When a nanosheet of ordered BiSbSe0.5S0.5Te2 is calculated with DFT (PBEsol), the heat of formation is -0.2 eV/atom. When Pd<sub>4</sub>SiGe<sub>3</sub> (space group P2<sub>1</sub>/m) is calculated with DFT (PBEsol), the DOS near E<sub>F</sub> (about ±0.4 eV) is 0.276 states/eV per atom.